Computed values

When ZnGaAl (space group No. 166) is calculated with PET-OMat-S (machine-learned potential), the elastic tensor component C11 is 81.35 GPa, the elastic tensor component C12 is 49.51 GPa, the elastic tensor component C13 is 40.66 GPa, the elastic tensor component C33 is 83.99 GPa and the elastic tensor component C44 is -1.93 GPa.
We ran DFT-LDA on ZrGeTe (space group No. 129) and found that its elastic tensor component C11 is 181.2 GPa, its elastic tensor component C12 is 63.76 GPa, its elastic tensor component C13 is 81.02 GPa, its elastic tensor component C33 is 49.04 GPa and its elastic tensor component C44 is 77.76 GPa.